DFT results

Formula & Symmetry & Case & Theory & Remark & Result \\
\hline
Sc$_{11}$Ge$_{10}$ & I4/mmm & Be at an interstitial site & r²SCAN & - & E$_{bind}$ (single Be interstitial) -1.37 eV; relaxation volume of one Be interstitial 11.6 Å^3; change in total magnetization of the cell upon insertion of one Be atom 1.95 μ_B \\
Mn$_{3}$Sn$_{2}$Ge & P6/mmm & Be at an interstitial site & r²SCAN & - & E$_{bind}$ (single Be interstitial) -1.20 eV; relaxation volume of one Be interstitial 6.9 Å^3; change in total magnetization of the cell upon insertion of one Be atom 1.58 μ_B \\
MoZn7 & Fm-3m & interstitial Be & r²SCAN & - & E$_{bind}$ (single Be interstitial) -1.34 eV; relaxation volume of one Be interstitial 13.2 Å^3; change in total magnetization of the cell upon insertion of one Be atom 0.00 μ_B \\
Hf2AlN MAX phase & P63/mmc & interstitial Be & r²SCAN & - & E$_{bind}$ (single Be interstitial) 0.06 eV; relaxation volume of one Be interstitial 2.6 Å^3; change in total magnetization of the cell upon insertion of one Be atom 0.00 μ_B \\
Ta$_{3}$AlC & Cmcm & Be at an interstitial site & r²SCAN & - & E$_{bind}$ (single Be interstitial) -2.66 eV; relaxation volume of one Be interstitial 11.0 Å^3; change in total magnetization of the cell upon insertion of one Be atom 0.00 μ_B \\
Sc$_{6}$CN$_{2}$ & C2/m & Be at an interstitial site & r²SCAN & - & E$_{bind}$ (single Be interstitial) -1.70 eV; relaxation volume of one Be interstitial 12.7 Å^3; change in total magnetization of the cell upon insertion of one Be atom 0.00 μ_B \\
Pt$_{7}$Au & Fm$\bar{3}$m & Be at an interstitial site & r²SCAN & sensitive to the k-mesh & E$_{bind}$ (single Be interstitial) 0.35 eV \\
hexagonal Pd$_{2}$Ge & - & Be at an interstitial site & r²SCAN & with the framework broken & E$_{bind}$ (single Be interstitial) -0.06 eV \\
strontium hafnate (SrHfO$_{3}$) & Pnma & Be at an interstitial site & r²SCAN & may include the filling of a band & E$_{bind}$ (single Be interstitial) -4.66 eV \\
MoNi2Rh & Pmm2 & interstitial Be & r²SCAN & - & E$_{bind}$ (single Be interstitial) -0.82 eV; relaxation volume of one Be interstitial 8.6 Å^3; change in total magnetization of the cell upon insertion of one Be atom 0.00 μ_B \\
HfTi$_{2}$N$_{4}$ & Cmcm & Be at an interstitial site & r²SCAN & - & E$_{bind}$ (single Be interstitial) 2.95 eV; relaxation volume of one Be interstitial 3.4 Å^3; change in total magnetization of the cell upon insertion of one Be atom 0.00 μ_B \\
HfZr$_{5}$N$_{4}$ & C2/m & Be at an interstitial site & r²SCAN & - & E$_{bind}$ (single Be interstitial) -0.58 eV; relaxation volume of one Be interstitial 9.1 Å^3; change in total magnetization of the cell upon insertion of one Be atom 0.00 μ_B \\
Zr3GeN2 & P63/mmc & interstitial Be & r²SCAN & - & E$_{bind}$ (single Be interstitial) -0.39 eV; relaxation volume of one Be interstitial 5.1 Å^3; change in total magnetization of the cell upon insertion of one Be atom 0.00 μ_B \\
Nb$_{3}$Al$_{2}$C & P4$_{1}$32 & Be at an interstitial site & r²SCAN & - & E$_{bind}$ (single Be interstitial) -2.27 eV; relaxation volume of one Be interstitial 9.3 Å^3; change in total magnetization of the cell upon insertion of one Be atom 0.00 μ_B \\
La$_{2}$NiO$_{4}$ & Cmce & Be at an interstitial site & r²SCAN+U & with the framework broken & E$_{bind}$ (single Be interstitial) -0.32 eV \\
Ta3Ge & I-4 & interstitial Be & r²SCAN & for that concentration alone & E$_{bind}$ (single Be interstitial) -1.34 eV \\
Hf2Te3 & R-3 & interstitial Be & r²SCAN+rVV10 & - & E$_{bind}$ (single Be interstitial) -1.46 eV; relaxation volume of one Be interstitial 4.6 Å^3; change in total magnetization of the cell upon insertion of one Be atom 0.00 μ_B \\
fluorite-type cobalt disilicide & - & Be at an interstitial site & r²SCAN & - & E$_{bind}$ (single Be interstitial) -0.72 eV; relaxation volume of one Be interstitial 3.6 Å^3; change in total magnetization of the cell upon insertion of one Be atom 0.00 μ_B \\
Hf$_{5}$Ge$_{4}$ & Pnma & Be at an interstitial site & r²SCAN & - & E$_{bind}$ (single Be interstitial) -1.63 eV; relaxation volume of one Be interstitial 14.2 Å^3; change in total magnetization of the cell upon insertion of one Be atom 0.00 μ_B \\
Sr4Ti3O10 & I4/mmm & interstitial Be & r²SCAN & may include the filling of a band & E$_{bind}$ (single Be interstitial) -0.97 eV \\
ZrAl4C4 & P-3m1 & interstitial Be & r²SCAN & - & E$_{bind}$ (single Be interstitial) 0.99 eV; relaxation volume of one Be interstitial 2.6 Å^3; change in total magnetization of the cell upon insertion of one Be atom 0.00 μ_B \\
η-carbide Ti$_{3}$NiAl$_{2}$C & - & Be at an interstitial site & r²SCAN & with a doubt in its output & E$_{bind}$ (single Be interstitial) -1.01 eV \\
Sc4SeS3 & Cmmm & interstitial Be & r²SCAN & - & E$_{bind}$ (single Be interstitial) -3.28 eV; relaxation volume of one Be interstitial 9.8 Å^3; change in total magnetization of the cell upon insertion of one Be atom 0.00 μ_B \\
InGa$_{7}$Sb$_{8}$ & F$\bar{4}$3m & Be at an interstitial site & r²SCAN+rVV10 & - & E$_{bind}$ (single Be interstitial) -2.78 eV; relaxation volume of one Be interstitial 27.5 Å^3; change in total magnetization of the cell upon insertion of one Be atom 0.00 μ_B \\